First-principles data

According to PET-OMAD-S (machine-learned potential), ordered RuPSe0.5S0.5 in P-1, No. 2 (P-1 chemical order, 57% hetero-pairs) has a relative energy vs. the P-1 ordering with 36% heteroatomic pairs of 3.997 meV/atom.